Computed values

compound	system	functional	remark	C 1s BE (vs. E$_{vac}$ of the adsorbate-free surface, one-point calibration to experiment) [eV]
monoclinic HfO$_2$(001) after amination, with bridge-bonded NH$_2$ at 3.8 nm⁻² and bridge-bonded OH at 3.8 nm⁻²	C atom (bonded to 2 H, O and C) of intact adsorbed EtOH, adsorbate coverage of 0.95 per nm²	HSE06 ΔSCF on r²SCAN+rVV10 geometries	its lab check passed, but had no case like this; the surface is metastable, as it has a lower form	291.85